Relaxed structures from a DFT study of a Si dangling bond (backed by three Si) near the interface of HfSiO4 on Si(001)

They can include metastable forms and reference structures, such as a clean host or a free molecule. Learned potentials proposed many of the starting structures, and made any amorphous part.

A reaction's end (H4Hf19O88Si123, charge +1, net moment 1 μB), relaxed in r2SCAN:
234
Lattice="10.8885 0 0 0 10.8885 0 -1.2979 0.0441 32.6726" pbc="T T T"
O 9.234 1.443 0.133
O 1.188 3.947 0.054
O 3.583 6.823 0.06
Si 0.241 5.239 0.442
Si 4.819 5.784 0.427
Si 5.623 10.26 0.443
Si 8.094 2.515 0.622
Si 7.425 8.663 0.611
Si 10.341 0.363 0.677
Si 2.266 2.896 0.732
Si 2.548 7.935 0.722
Si 9.316 4.199 1.716
Si 6.47 1.254 1.753
Si 6.441 6.889 1.782
Si 3.835 9.544 1.845
Si 3.831 4.162 1.887
Si 9.18 9.584 1.867
Si 1.029 1.429 2.033
Si 1.093 6.738 2.05
Si 5.175 2.699 3.133
Si 7.875 5.504 3.072
Si 2.453 0.011 3.214
Si 10.545 8.187 3.205
Si 7.844 0.04 3.263
Si 10.565 2.864 3.273
Si 5.114 8.166 3.269
Si 2.493 5.439 3.37
Si 6.544 4.103 4.476
Si 9.174 6.835 4.548
Si 1.064 9.541 4.55
Si 3.789 1.402 4.559
Si 9.208 1.442 4.581
Si 6.486 9.55 4.605
Si 1.063 4.118 4.669
Si 3.806 6.843 4.679
Si 5.127 0.041 5.94
Si 10.594 0.049 5.894
Si 7.856 2.786 5.929
Si 5.199 5.444 5.921
Si 10.557 5.507 5.941
Si 7.846 8.185 5.947
Si 2.425 2.725 5.963
Si 2.404 8.213 5.964
Si 1.051 1.372 7.313
Si 6.498 1.412 7.278
Si 3.802 4.112 7.277
Si 9.213 4.134 7.308
Si 6.507 6.817 7.324
Si 1.032 6.857 7.3
Si 3.765 9.578 7.318
Si 9.232 9.572 7.259
Si 7.86 0.034 8.615
Si 5.15 2.765 8.643
Si 2.421 5.485 8.612
Si -0.314 8.224 8.647
Si 2.404 0.031 8.691
Si -0.317 2.756 8.652
Si 7.867 5.477 8.695
Si 5.126 8.195 8.663
Si 3.796 1.417 9.999
Si 9.19 1.387 10.001
Si 1.069 4.133 9.978
Si 6.483 4.113 10.04
Si 3.743 6.838 10.018
Si 9.224 6.875 10.019
Si 1.039 9.546 10.041
Si 6.513 9.568 10.001
Si 5.149 0.047 11.349
Si 2.448 2.796 11.332
Si -0.277 5.513 11.333
Si -0.346 0.025 11.356
Si 7.82 2.719 11.388
Si 5.113 5.493 11.378
Si 2.395 8.184 11.414
Si 7.856 8.215 11.393
Si 1.086 1.393 12.603
Si 9.235 4.125 12.619
Si 6.457 6.861 12.739
Si 3.807 9.574 12.703
Si 6.45 1.371 12.802
Si 3.76 4.157 12.766
Si 1.028 6.827 12.799
Si 9.196 9.581 12.777
Si -0.226 2.796 13.892
Si 2.414 0.054 13.986
Si 7.875 5.454 13.99
Si -0.359 8.195 14.143
Si 5.148 8.265 14.142
Si 5.036 2.726 14.15
Si 2.424 5.499 14.18
Si 7.784 10.873 14.181
Si 9.324 1.43 15.192
Si 6.346 4.271 15.334
Si 1.039 4.056 15.416
Si 9.06 6.853 15.437
Si 1.116 9.579 15.376
Si 3.624 1.388 15.507
Si 3.768 6.926 15.534
Si 6.496 9.515 15.693
H 7.088 3.341 16.441
Si -0.166 0.192 16.573
Si -0.505 5.34 16.567
Si 5.558 5.991 16.66
Si 2.682 8.581 16.831
Si 4.878 10.812 16.825
Si 1.976 2.45 16.891
Si 8.608 2.825 16.873
Si 7.312 7.58 16.913
O 9.324 4.232 17.223
O 0.839 1.293 17.315
O 3.821 9.67 17.5
H 9.92 10.36 17.59
O 0.308 6.2 17.667
O 5.361 0.823 18.113
O 8.402 1.92 18.139
O 2.021 8.266 18.289
O 2.347 2.954 18.378
O 7.637 7.54 18.512
Hf 0.592 7.152 19.333
O 3.165 0.639 19.637
Si 4.8 0.993 19.622
O 9.929 8.554 19.798
O -0.257 0.415 19.878
Hf 1.555 2.107 20.049
O 9.823 5.867 20.015
O 4.174 7.736 20.009
Hf 3.198 9.419 19.951
Hf 8.905 1.669 20.067
O 5.12 2.442 20.233
O -0.086 3.252 20.193
O 4.401 5.046 20.221
O 7.533 0.369 20.333
O 1.997 6.218 20.264
O 8.348 3.6 20.442
Hf 8.251 7.28 20.392
O 1.288 9.144 20.429
O 5.22 10.534 20.487
Si -0.202 9.808 20.562
Si 9.721 4.376 20.74
Si 3.565 6.37 20.684
Si 4.298 3.634 21.01
O 2.751 3.198 21.109
O 7.611 8.976 21.295
Si 6.632 10.35 21.474
O 7.068 6.21 21.668
O 1.414 0.95 21.926
O 3.195 9.763 22.077
O -0.615 9.9 22.115
O 9.362 1.653 22.158
O 9.947 4.72 22.314
O 3.656 6.605 22.26
O 9.314 7.353 22.352
O 4.943 3.887 22.506
O 5.75 9.239 22.625
O 6.936 0.563 22.68
Si 2.694 0.295 22.755
O 3.864 1.353 22.93
Si 8.037 1.656 23.172
Si 9.677 6.033 23.238
Hf 7.366 7.994 23.221
Hf -0.155 0.377 23.374
O 7.374 3.107 23.399
Hf 6.578 5.028 23.364
Hf 4.153 8.176 23.352
O 5.75 6.953 23.916
O 2.109 7.98 24.033
O 8.267 5.918 24.077
O 1.879 10.891 24.139
Hf 4.59 2.685 24.218
O 0.069 6.177 24.183
O 8.928 0.98 24.389
O 7.856 9.14 24.673
Si 1.369 6.804 24.89
O 5.701 1.31 25.023
O -0.213 10.001 24.988
O 5.634 4.381 25.175
O 2.467 5.644 25.202
O 3.998 9.205 25.18
O 3.022 3.096 25.339
Hf 1.775 9.412 25.765
Hf 8.879 10.3 25.835
Si 2.538 4.377 26.212
O 0.993 7.653 26.216
Si 5.928 1.097 26.589
Si 4.554 9.269 26.705
O 7.459 0.666 26.931
O 1.075 4.276 26.928
O -1.042 1.16 26.957
O 5.685 8.175 27.084
O 5.065 10.739 27.088
Hf 5.721 4.425 27.236
O 5.648 2.496 27.309
O 1.211 10.606 27.25
O 3.595 4.605 27.45
O 8.985 9.14 27.424
O 3.178 9.091 27.527
O 7.637 4.727 27.743
Si 0.22 0.77 27.835
O 1.145 2.015 28.393
O 5.186 6.152 28.648
Si 5.81 7.655 28.643
Hf 8.416 1.102 28.693
Hf 0.609 4.097 28.778
O 9.577 3.21 28.887
Si 8.477 8.885 28.929
Si 8.659 4.606 28.993
O 7.389 7.673 29.036
O 3.552 0.848 29.059
O -0.909 5.615 29.06
O -0.584 0.309 29.199
O 5.265 3.819 29.532
O 7.847 10.268 29.473
Si 2.325 1.699 29.576
O 1.63 5.719 29.635
O 4.911 8.575 29.599
Hf 3.681 5.051 29.7
Hf 3.351 9.784 29.672
O 7.178 2.078 29.793
O -1.076 8.515 29.837
O 2.418 3.311 29.893
O 1.622 8.772 29.932
O 7.735 4.555 30.336
Si 6.554 3.409 30.428
Hf 0.192 7.024 30.399
O 1.591 0.669 30.604
Hf 0.203 10.106 30.751
O 3.98 5.393 31.588
O 3.847 10.272 31.566
O -0.951 6.115 31.716
H 6.551 8.302 31.916
O 6.101 3.206 31.958
O -1.045 10.809 32.041
O 0.399 8.438 32.065
H 1.672 2.232 32.316

A reaction's end (H4Hf19O88Si123, charge +1, net moment 1 μB), relaxed in r2SCAN:
234
Lattice="10.8885 0 0 0 10.8885 0 -1.2979 0.0441 32.6726" pbc="T T T"
O 9.237 1.444 0.134
O 1.195 3.949 0.055
O 3.587 6.826 0.062
Si 0.245 5.239 0.443
Si 4.822 5.785 0.431
Si 5.625 10.26 0.441
Si 8.096 2.516 0.624
Si 7.428 8.663 0.611
Si 10.344 0.363 0.675
Si 2.272 2.897 0.734
Si 2.549 7.937 0.72
Si 9.32 4.199 1.718
Si 6.473 1.254 1.754
Si 6.445 6.889 1.783
Si 3.838 9.545 1.844
Si 3.836 4.163 1.891
Si 9.184 9.584 1.866
Si 1.033 1.428 2.031
Si 1.097 6.74 2.05
Si 5.181 2.7 3.136
Si 7.879 5.503 3.074
Si 2.457 0.011 3.215
Si 10.55 8.187 3.206
Si 7.849 0.04 3.262
Si 10.57 2.862 3.273
Si 5.117 8.165 3.268
Si 2.497 5.441 3.371
Si 6.551 4.102 4.481
Si 9.18 6.834 4.548
Si 3.795 1.401 4.559
Si 9.213 1.441 4.583
Si 1.069 9.54 4.552
Si 6.491 9.55 4.602
Si 1.068 4.117 4.668
Si 3.811 6.842 4.681
Si 5.134 0.04 5.939
Si 10.6 0.049 5.897
Si 7.865 2.784 5.934
Si 5.204 5.443 5.925
Si 10.563 5.506 5.94
Si 7.851 8.186 5.945
Si 2.431 2.725 5.963
Si 2.41 8.212 5.967
Si 1.058 1.374 7.315
Si 6.503 1.409 7.279
Si 3.805 4.11 7.281
Si 9.224 4.133 7.311
Si 6.514 6.819 7.324
Si 1.038 6.853 7.301
Si 3.775 9.577 7.318
Si 9.236 9.569 7.26
Si 7.865 0.031 8.617
Si 5.155 2.763 8.645
Si 2.423 5.481 8.619
Si -0.309 8.22 8.645
Si 2.417 0.033 8.689
Si -0.302 2.759 8.66
Si 7.877 5.479 8.692
Si 5.132 8.193 8.666
Si 3.803 1.417 10.006
Si 9.197 1.389 9.996
Si 1.083 4.129 10.002
Si 6.49 4.118 10.033
Si 3.748 6.834 10.018
Si 9.238 6.867 10.023
Si 1.049 9.545 10.029
Si 6.522 9.561 10.005
Si -0.328 0.029 11.341
Si 5.16 0.046 11.351
Si 7.835 2.734 11.377
Si 2.473 2.796 11.361
Si -0.276 5.505 11.354
Si 5.115 5.486 11.378
Si 2.392 8.179 11.407
Si 7.865 8.202 11.393
Si 1.082 1.397 12.608
Si 9.226 4.129 12.649
Si 6.48 6.832 12.735
Si 3.794 9.58 12.691
Si 6.448 1.404 12.783
Si 3.801 4.146 12.802
Si 1.04 6.823 12.81
Si 9.223 9.573 12.751
Si -0.238 2.782 13.912
Si 2.406 0.054 13.987
Si 7.81 5.395 14.036
Si 7.88 0.072 14.106
Si -0.341 8.212 14.146
Si 5.128 8.223 14.097
Si 5.111 2.759 14.211
Si 2.439 5.489 14.19
Si 9.31 1.489 15.286
Si 1.035 4.054 15.42
Si 9.095 6.804 15.386
Si 1.124 9.585 15.396
Si 6.365 9.737 15.442
Si 3.598 1.433 15.478
Si 3.806 6.897 15.546
Si 6.568 4.039 15.577
Si -0.164 0.205 16.597
Si -0.509 5.311 16.586
H 7.035 8.814 16.583
Si 5.524 5.813 16.677
Si 8.345 2.971 16.816
Si 2.707 8.563 16.827
Si 4.815 10.877 16.808
Si 1.968 2.464 16.894
Si 7.388 7.195 16.997
O 9.315 4.242 17.246
O 0.859 1.289 17.35
O 3.851 9.661 17.469
H 9.935 10.351 17.61
O 0.286 6.216 17.667
O 5.359 0.823 18.105
O 8.225 2.037 18.112
O 2.055 8.251 18.286
O 2.365 2.969 18.373
O 7.688 7.314 18.563
Hf 0.598 7.158 19.331
O 3.17 0.628 19.622
Si 4.803 0.988 19.619
O -0.294 0.423 19.845
O 9.917 8.545 19.792
Hf 8.862 1.696 19.978
Hf 1.55 2.098 20.024
O 4.19 7.734 20.015
Hf 3.202 9.413 19.957
O 9.875 5.861 20.073
O 5.122 2.432 20.238
O -0.084 3.241 20.195
O 4.405 5.038 20.226
O 7.534 0.353 20.307
O 2.008 6.228 20.261
O 1.275 9.171 20.39
O 8.353 3.621 20.457
Hf 8.291 7.237 20.473
Si -0.222 9.821 20.532
O 5.221 10.523 20.478
Si 3.576 6.368 20.684
Si 9.741 4.36 20.774
Si 4.293 3.624 21.012
O 2.747 3.183 21.095
O 7.611 8.957 21.3
Si 6.64 10.34 21.459
O 7.072 6.195 21.71
O 1.408 0.937 21.897
O 9.346 1.643 22.11
O 3.186 9.753 22.07
O -0.623 9.892 22.09
O 3.66 6.599 22.262
O 9.949 4.698 22.354
O 9.315 7.336 22.403
O 4.93 3.878 22.513
O 5.744 9.229 22.624
Si 2.683 0.289 22.738
O 6.929 0.558 22.66
O 3.852 1.346 22.92
Si 8.038 1.653 23.134
Hf 7.346 7.993 23.25
Hf -0.168 0.378 23.341
Si 9.672 6.007 23.284
O 7.37 3.1 23.385
Hf 6.573 5.008 23.389
Hf 4.145 8.169 23.357
O 5.738 6.953 23.939
O 2.099 7.973 24.032
O 8.259 5.893 24.115
O 1.865 10.893 24.119
Hf 4.566 2.675 24.218
O 0.065 6.156 24.225
O 8.926 0.983 24.359
O 7.834 9.152 24.688
Si 1.369 6.803 24.907
O 5.678 1.303 25.024
O -0.222 10.004 24.968
O 5.622 4.364 25.183
O 2.475 5.653 25.221
O 3.985 9.215 25.177
O 3.002 3.096 25.342
Hf 1.765 9.422 25.752
Hf 8.88 10.319 25.825
Si 2.532 4.378 26.221
O 0.992 7.666 26.224
Si 5.922 1.094 26.589
Si 4.544 9.267 26.703
O 7.46 0.681 26.922
O -1.044 1.175 26.95
O 1.067 4.284 26.934
O 5.666 8.161 27.073
O 5.076 10.727 27.097
Hf 5.715 4.416 27.245
O 1.21 10.625 27.229
O 5.635 2.488 27.315
O 8.989 9.157 27.415
O 3.59 4.595 27.459
O 3.169 9.1 27.527
O 7.632 4.72 27.746
Si 0.219 0.781 27.826
O 1.144 2.022 28.394
Si 5.806 7.652 28.634
Hf 8.414 1.107 28.688
O 5.186 6.148 28.651
Hf 0.606 4.1 28.784
O 9.576 3.211 28.891
Si 8.477 8.891 28.917
Si 8.656 4.606 28.995
O 7.389 7.678 29.015
O 3.547 0.85 29.059
O -0.913 5.616 29.061
O -0.583 0.311 29.188
O 5.263 3.817 29.535
O 7.846 10.272 29.465
Si 2.321 1.701 29.578
O 1.629 5.723 29.639
O 4.911 8.574 29.592
Hf 3.679 5.05 29.706
Hf 3.352 9.785 29.669
O 7.179 2.08 29.793
O -1.08 8.516 29.829
O 2.415 3.313 29.899
O 1.62 8.778 29.928
O 7.733 4.557 30.338
Si 6.554 3.409 30.431
Hf 0.187 7.027 30.397
O 1.585 0.674 30.607
Hf 0.2 10.109 30.744
O 3.982 5.392 31.592
O 3.849 10.272 31.564
O -0.95 6.116 31.717
H 6.552 8.303 31.915
O 6.102 3.205 31.96
O -1.047 10.809 32.036
O 0.4 8.44 32.061
H 1.68 2.235 32.319

A reaction's end (H4Hf19O88Si123, charge +1, net moment 1 μB), relaxed in r2SCAN:
234
Lattice="10.8885 0 0 0 10.8885 0 -1.2979 0.0441 32.6726" pbc="T T T"
O 1.209 3.938 0.048
O 9.243 1.434 0.13
O 3.596 6.818 0.062
Si 0.257 5.225 0.442
Si 4.83 5.777 0.429
Si 5.636 10.251 0.446
Si 8.104 2.508 0.622
Si 7.438 8.652 0.607
Si 10.348 0.354 0.68
Si 2.285 2.885 0.728
Si 2.557 7.928 0.72
Si 9.335 4.185 1.717
Si 6.487 1.242 1.757
Si 6.458 6.876 1.779
Si 3.85 9.531 1.845
Si 3.849 4.149 1.885
Si 9.194 9.569 1.865
Si 1.047 1.416 2.028
Si 1.11 6.724 2.049
Si 5.194 2.686 3.134
Si 7.894 5.49 3.07
Si 10.563 8.172 3.202
Si 2.471 10.887 3.212
Si 7.863 0.024 3.263
Si 10.586 2.848 3.272
Si 5.133 8.15 3.266
Si 2.513 5.424 3.368
Si 6.57 4.085 4.476
Si 9.197 6.817 4.546
Si 1.086 9.522 4.546
Si 3.812 1.385 4.558
Si 9.232 1.423 4.58
Si 6.508 9.532 4.603
Si 1.087 4.1 4.667
Si 3.83 6.823 4.676
Si 5.152 0.022 5.938
Si 10.619 0.028 5.892
Si 7.884 2.765 5.929
Si 5.224 5.424 5.918
Si 10.582 5.487 5.938
Si 7.87 8.166 5.945
Si 2.449 2.706 5.962
Si 2.429 8.191 5.959
Si 1.081 1.348 7.31
Si 6.526 1.389 7.277
Si 3.83 4.09 7.275
Si 9.246 4.108 7.307
Si 1.059 6.835 7.296
Si 6.537 6.793 7.321
Si 9.258 9.55 7.257
Si 3.795 9.551 7.311
Si 7.891 0.012 8.616
Si 5.18 2.744 8.641
Si 2.449 5.462 8.609
Si -0.288 8.199 8.643
Si -0.281 2.728 8.653
Si 7.897 5.448 8.69
Si 5.159 8.171 8.659
Si 2.437 10.89 8.682
Si 3.834 1.38 9.988
Si 9.223 1.364 10.003
Si 1.111 4.102 9.98
Si 6.521 4.083 10.04
Si 3.779 6.81 10.01
Si 9.256 6.84 10.015
Si 1.068 9.521 10.032
Si 6.55 9.537 9.999
Si 5.197 0.028 11.343
Si 2.496 2.755 11.327
Si -0.254 5.468 11.328
Si 7.858 2.692 11.397
Si 5.149 5.467 11.371
Si 2.427 8.156 11.397
Si 7.89 8.178 11.391
Si -0.31 10.886 11.353
Si 1.105 1.384 12.6
Si 9.252 4.109 12.643
Si 6.501 6.816 12.744
Si 3.828 9.565 12.674
Si 6.5 1.334 12.815
Si 3.853 4.075 12.756
Si 1.07 6.783 12.771
Si 9.236 9.544 12.767
Si -0.227 2.752 13.912
Si 2.47 0.07 13.964
Si 7.861 5.396 14.038
Si 2.435 5.378 14.106
Si -0.336 8.126 14.116
Si 5.193 8.288 14.103
Si 5.169 2.731 14.203
Si 7.858 10.847 14.184
Si 9.319 1.437 15.269
Si 4.018 6.645 15.288
Si 1.105 9.591 15.276
Si 1.055 4.013 15.425
Si 9.095 6.81 15.435
Si 3.686 1.399 15.486
Si 6.646 4.007 15.562
Si 6.541 9.495 15.684
H 3.111 7.353 16.467
Si -0.142 0.175 16.569
Si -0.474 5.312 16.593
Si 5.708 5.841 16.624
Si 8.409 2.941 16.806
Si 4.915 10.807 16.79
Si 2.015 2.416 16.887
Si 7.34 7.55 16.894
Si 2.531 8.785 16.914
O 0.919 1.22 17.314
O 9.396 4.194 17.25
O 3.84 9.649 17.401
H 10.011 10.286 17.595
O 0.339 6.221 17.669
O 5.345 0.785 18.119
O 8.256 2.017 18.109
O 1.889 8.457 18.345
O 2.347 2.942 18.378
O 7.625 7.536 18.503
Hf 0.535 7.169 19.349
O 3.13 0.616 19.623
Si 4.768 0.99 19.613
O 9.887 8.584 19.797
O -0.295 0.432 19.874
O 4.119 7.772 19.95
Hf 8.843 1.707 19.988
Hf 1.515 2.112 20.034
O 9.797 5.888 20.011
Hf 3.141 9.455 20.11
O 5.065 2.448 20.215
O -0.119 3.266 20.167
O 4.364 5.064 20.212
O 1.975 6.252 20.236
O 7.49 0.393 20.32
O 8.313 3.631 20.443
Hf 8.216 7.3 20.386
O 5.176 10.554 20.522
O 1.229 9.143 20.554
Si -0.256 9.834 20.584
Si 9.696 4.388 20.731
Si 3.544 6.404 20.652
Si 4.256 3.648 21
O 2.708 3.208 21.097
O 7.575 8.993 21.289
Si 6.608 10.372 21.472
O 7.033 6.234 21.665
O 1.388 0.96 21.931
O 9.321 1.684 22.128
O -0.707 9.944 22.127
O 3.641 6.672 22.224
O 3.175 9.8 22.159
O 9.938 4.739 22.302
O 9.291 7.369 22.343
O 4.909 3.912 22.493
O 5.724 9.243 22.636
O 6.909 0.574 22.68
Si 2.66 0.348 22.802
O 3.836 1.398 22.936
Si 8.011 1.677 23.147
Si 9.66 6.049 23.228
Hf 7.35 8.01 23.222
Hf 6.555 5.043 23.349
Hf -0.198 0.415 23.37
O 7.322 3.116 23.391
Hf 4.15 8.182 23.394
O 5.735 6.962 23.932
O 2.095 8 24.047
O 8.25 5.927 24.063
O 1.841 0.065 24.177
Hf 4.593 2.712 24.225
O 0.05 6.199 24.175
O 8.898 1.012 24.378
O 7.833 9.157 24.673
Si 1.344 6.825 24.897
O 5.667 1.306 25.03
O -0.243 10.025 24.982
O 5.624 4.405 25.173
O 2.444 5.668 25.21
O 3.974 9.245 25.195
O 3.018 3.123 25.336
Hf 1.748 9.434 25.772
Hf 8.855 10.327 25.831
Si 2.526 4.396 26.215
O 0.958 7.676 26.219
Si 5.906 1.11 26.597
Si 4.532 9.289 26.721
O 7.442 0.691 26.933
O 1.064 4.284 26.931
O -1.058 1.176 26.96
O 5.66 8.185 27.08
O 5.057 10.75 27.116
Hf 5.711 4.444 27.236
O 5.622 2.515 27.303
O 1.187 10.613 27.262
O 8.971 9.166 27.419
O 3.584 4.625 27.451
O 3.156 9.105 27.537
O 7.628 4.734 27.742
Si 0.201 0.784 27.841
O 1.133 2.024 28.395
O 5.181 6.161 28.649
Si 5.799 7.665 28.64
Hf 8.401 1.111 28.697
Hf 0.598 4.104 28.781
O 9.566 3.218 28.89
Si 8.468 8.896 28.925
Si 8.649 4.613 28.994
O 7.381 7.683 29.022
O 3.546 0.86 29.063
O -0.92 5.622 29.058
O -0.6 0.323 29.206
O 5.255 3.827 29.535
O 7.834 10.276 29.476
Si 2.315 1.706 29.577
O 1.621 5.726 29.636
O 4.903 8.585 29.598
Hf 3.673 5.058 29.702
Hf 3.344 9.797 29.682
O 7.163 2.087 29.792
O -1.084 8.52 29.83
O 2.407 3.319 29.894
O 1.618 8.776 29.935
O 7.724 4.564 30.335
Si 6.544 3.418 30.433
Hf 0.183 7.027 30.399
O 1.585 0.668 30.6
Hf 0.197 10.105 30.746
O 3.985 5.391 31.587
O 3.849 10.277 31.571
O -0.947 6.104 31.716
H 6.562 8.293 31.91
O 6.104 3.206 31.965
O -1.044 10.798 32.042
O 0.401 8.432 32.065
H 1.694 2.223 32.314

A reaction's end (H4Hf19O88Si123, charge +1, net moment 1 μB), relaxed in r2SCAN:
234
Lattice="10.8885 0 0 0 10.8885 0 -1.2979 0.0441 32.6726" pbc="T T T"
O 9.246 1.436 0.137
O 1.204 3.941 0.059
O 3.6 6.823 0.073
Si 0.253 5.232 0.441
Si 4.832 5.778 0.424
Si 5.63 10.251 0.432
Si 8.104 2.509 0.621
Si 7.437 8.656 0.607
Si 10.352 0.355 0.678
Si 2.282 2.888 0.734
Si 2.553 7.932 0.713
Si 9.331 4.189 1.718
Si 6.483 1.244 1.752
Si 6.456 6.88 1.78
Si 3.846 9.536 1.842
Si 3.847 4.155 1.889
Si 9.191 9.575 1.868
Si 1.043 1.42 2.034
Si 1.107 6.732 2.049
Si 5.193 2.69 3.137
Si 7.891 5.496 3.075
Si 10.56 8.179 3.209
Si 2.469 10.891 3.217
Si 7.857 0.031 3.266
Si 10.58 2.854 3.277
Si 5.128 8.157 3.267
Si 2.508 5.432 3.371
Si 6.565 4.092 4.481
Si 3.808 1.391 4.562
Si 9.225 1.43 4.585
Si 9.193 6.823 4.551
Si 1.081 9.53 4.554
Si 6.502 9.538 4.606
Si 1.082 4.107 4.671
Si 3.825 6.832 4.68
Si 5.146 0.029 5.949
Si 10.613 0.037 5.907
Si 7.877 2.775 5.943
Si 5.219 5.432 5.931
Si 2.445 2.714 5.972
Si 10.576 5.495 5.951
Si 2.424 8.201 5.974
Si 7.864 8.173 5.955
Si 1.074 1.36 7.322
Si 6.518 1.397 7.287
Si 3.823 4.098 7.285
Si 9.239 4.119 7.319
Si 1.054 6.842 7.307
Si 6.531 6.803 7.331
Si 3.789 9.564 7.327
Si 9.251 9.556 7.266
Si 7.882 0.019 8.633
Si 2.443 5.47 8.632
Si 2.431 0.019 8.71
Si -0.286 2.742 8.678
Si 5.17 2.751 8.663
Si 7.89 5.461 8.714
Si -0.294 8.208 8.661
Si 5.152 8.181 8.683
Si 3.822 1.4 10.021
Si 9.214 1.373 10.014
Si 1.105 4.115 10.007
Si 3.771 6.82 10.03
Si 9.252 6.854 10.034
Si 1.064 9.529 10.047
Si 6.539 9.551 10.019
Si 6.509 4.095 10.055
Si 5.18 0.037 11.382
Si 7.848 2.701 11.416
Si 2.49 2.783 11.384
Si -0.253 5.489 11.366
Si 5.139 5.472 11.406
Si 2.42 8.168 11.43
Si 7.883 8.191 11.418
Si -0.321 10.895 11.376
Si 1.101 1.378 12.622
Si 9.244 4.119 12.651
Si 3.829 9.557 12.714
Si 6.484 1.356 12.836
Si 3.828 4.123 12.82
Si 1.069 6.804 12.815
Si 6.489 6.836 12.758
Si 9.227 9.556 12.791
Si -0.235 2.759 13.936
Si 2.437 0.044 14.013
Si 7.853 5.402 14.047
Si 5.151 2.747 14.242
Si 2.468 5.479 14.208
Si -0.323 8.171 14.163
Si 5.164 8.245 14.15
Si 7.842 10.862 14.207
Si 9.309 1.443 15.284
Si 1.058 4.037 15.413
Si 9.084 6.827 15.427
Si 1.145 9.559 15.396
Si 3.666 1.387 15.501
Si 6.601 4.076 15.574
Si 3.851 6.873 15.556
Si 6.522 9.496 15.682
Si -0.144 0.185 16.602
Si -0.495 5.307 16.595
Si 5.617 5.871 16.723
Si 8.36 2.961 16.804
Si 2.728 8.534 16.837
Si 4.894 10.795 16.832
Si 2.003 2.441 16.9
Si 7.32 7.542 16.902
O 9.366 4.199 17.238
O 0.891 1.265 17.339
O 3.845 9.645 17.505
H 9.97 10.33 17.623
O 0.321 6.194 17.669
O 5.351 0.82 18.115
O 8.209 2.033 18.099
H 5.242 5.507 18.111
O 2.053 8.227 18.289
O 2.359 2.974 18.378
O 7.627 7.54 18.505
Hf 0.573 7.173 19.328
O 3.142 0.645 19.62
Si 4.775 1.002 19.615
O -0.315 0.451 19.841
O 9.902 8.569 19.777
Hf 3.186 9.425 19.941
Hf 8.834 1.718 19.972
Hf 1.513 2.106 20.02
O 9.806 5.888 20.007
O 4.149 7.737 20.068
O 5.083 2.452 20.231
O -0.118 3.267 20.155
O 4.335 5.05 20.249
O 7.497 0.389 20.305
O 1.945 6.253 20.317
O 8.317 3.638 20.439
Hf 8.233 7.291 20.384
O 1.257 9.204 20.366
Si -0.241 9.844 20.521
O 5.19 10.54 20.481
Si 9.703 4.391 20.725
Si 3.518 6.376 20.729
Si 4.246 3.628 21.017
O 2.702 3.184 21.107
O 7.59 8.992 21.281
Si 6.612 10.365 21.454
O 7.038 6.227 21.662
O 1.385 0.951 21.896
O 9.327 1.664 22.107
O 3.163 9.766 22.067
O -0.639 9.912 22.081
O 9.941 4.733 22.299
O 3.622 6.587 22.307
O 9.29 7.363 22.347
O 4.905 3.886 22.506
O 5.727 9.248 22.616
Si 2.664 0.303 22.733
O 6.908 0.577 22.659
O 3.834 1.358 22.92
Si 8.017 1.673 23.129
Si 9.656 6.04 23.227
Hf 7.342 8.008 23.21
Hf -0.188 0.396 23.332
Hf 6.551 5.039 23.344
Hf 4.132 8.189 23.346
O 7.344 3.119 23.373
O 5.732 6.968 23.915
O 2.081 7.997 24.027
O 8.245 5.915 24.063
O 1.847 10.909 24.116
Hf 4.566 2.687 24.209
O 0.044 6.187 24.18
O 8.904 1 24.356
O 7.832 9.153 24.666
Si 1.343 6.819 24.885
O 5.672 1.308 25.019
O -0.238 10.021 24.963
O 5.617 4.385 25.169
O 2.443 5.664 25.21
O 3.971 9.219 25.173
O 3.002 3.112 25.334
Hf 1.743 9.431 25.738
Hf 8.859 10.326 25.808
Si 2.521 4.391 26.209
O 0.964 7.676 26.207
Si 5.907 1.102 26.583
Si 4.532 9.273 26.698
O 7.444 0.687 26.92
O -1.056 1.179 26.949
O 1.06 4.283 26.93
O 5.658 8.169 27.069
O 5.06 10.735 27.09
Hf 5.708 4.428 27.218
O 1.199 10.623 27.232
O 5.62 2.5 27.305
O 3.581 4.612 27.448
O 8.974 9.171 27.408
O 3.161 9.1 27.529
O 7.624 4.722 27.736
Si 0.207 0.781 27.822
O 1.134 2.02 28.391
O 5.183 6.149 28.644
Si 5.799 7.655 28.627
Hf 8.404 1.106 28.681
Hf 0.597 4.098 28.777
O 9.567 3.214 28.887
Si 8.468 8.896 28.909
Si 8.645 4.607 28.986
O 7.382 7.681 29.009
O 3.542 0.849 29.056
O -0.923 5.619 29.056
O -0.593 0.313 29.188
O 5.25 3.814 29.541
O 7.837 10.274 29.469
Si 2.314 1.7 29.572
O 1.619 5.721 29.636
O 4.904 8.572 29.592
Hf 3.676 5.049 29.692
Hf 3.345 9.781 29.655
O 7.172 2.08 29.791
O -1.087 8.516 29.821
O 2.408 3.312 29.892
O 1.612 8.773 29.922
O 7.723 4.56 30.331
Si 6.547 3.409 30.427
Hf 0.177 7.022 30.384
O 1.58 0.67 30.602
Hf 0.197 10.105 30.733
O 3.982 5.39 31.585
O 3.846 10.268 31.56
O -0.95 6.108 31.716
H 6.567 8.293 31.914
O 6.109 3.203 31.963
O -1.038 10.796 32.044
O 0.404 8.43 32.056
H 1.688 2.222 32.32
